{"compound": "C dangling bond (backed by three Si, a C adatom over a second-layer C) near the interface of nitrided SiO2 on the polar faces of 4H-SiC", "system": "0.5 Å into the amorphous SiO2 from interface 1, the Si face, (0001), of 4H-SiC against nitrided SiO2, total charge +1, reaction: C-H + H in a bond of the channel → bare C + H2", "method": "HISS", "remark": "one path at one site in one model; the bonds that change differ from those named; an end point may not be fully relaxed; more than one step, with one saddle converged; the same calculation in HSE06 missed its lab check", "energy of the transition state relative to the neutral dangling bond alone, H2 in the gas and a hole at the valence edge of 4H-SiC [eV]": -1.32}